short-circuited Ru(0001)/HfO$_{2}$(111)/Ru(0001) capacitor with a polar Pca2_1 film, 6 cation planes thick, hcp Ru strained to fit the film, abrupt single-domain model, polarization counted from cubic fluorite, with 1/2 O added for each outermost cation at its top interface, polarized toward the top interface by PBEsol on r²SCAN+rVV10 geometries (remark: not checked against measurements; includes any change in the interface's reconstruction) -> oxidation energy of the stoichiometric interface (relative to O$_{2}$ at 0 K, uncorrected) -3.10 eV per O added
ferroelectric Pca2_1 ZrO$_{2}$(001) film sandwiched between Ti-terminated TiN(111) electrodes under short-circuit conditions, 8 cation planes thick, rock-salt TiN strained to fit the film, abrupt single-domain model, polarization counted from cubic fluorite, with 1 O added for each outermost cation at its top interface, polarized away from the top interface by PBEsol with a finer k-mesh on r²SCAN+rVV10 geometries (remark: not checked against measurements; includes any change in the interface's reconstruction) -> oxidation energy of the stoichiometric interface (relative to O$_{2}$ at 0 K, uncorrected) -4.88 eV per O added
ferroelectric Pca2_1 Hf$_{0.5}$Zr$_{0.5}$O$_{2}$(001) film sandwiched between Ta-terminated TaN(111) electrodes under short-circuit conditions, 8 cation planes thick, ordered alloy, rock-salt TaN strained to fit the film, abrupt single-domain model, polarization counted from cubic fluorite, with 1 O added for each outermost cation at its top interface, polarized toward the top interface by r²SCAN+rVV10 (remark: not checked against measurements; an electrode reconstructed; an electrode reconstructed in the reference capacitor; includes any change in the interface's reconstruction) -> oxidation energy of the stoichiometric interface (relative to O$_{2}$ at 0 K, uncorrected) -4.86 eV per O added